formula; space group; system; functional; remark; principal ⁶⁹Ga hyperfine value (smallest in size) [MHz]; principal ⁶⁹Ga hyperfine value (middle in size) [MHz]; principal ⁶⁹Ga hyperfine value (largest in size) [MHz]
beta-gallium oxide; C2/m, #12; (In_Ga + Zn_Ga) complex, charge 0, spin 1/2, on the Ga site with 4 O at a mean 1.84 Å and the Ga site with 6 O at a mean 2.00 Å, about Cs symmetry, nucleus: Ga with 6 O at 1.88 to 2.10 Å, 4.35 Å from the atom with the most spin, mean of 2 alike; HSE06; the isotropic part lacks core polarization; -3.10; -3.90; -4.11